Computed values

DFT-HSE06 gives N on C's site near the interface of SiO2 on the polar faces of 4H-SiC (6.4 Å into the 4H-SiC from interface 1, the Si face, (0001), of 4H-SiC against SiO2, at a site bonded to 4 Si) (remark: one site in one model) a net spin magnetic moment in charge state +1 of 0.00 Bohr magnetons, a d_min of the N atom (bond to Si, q = +1) of 1.900 Å and an IAO atomic charge of N for the defect in charge state +1 of -0.91 e.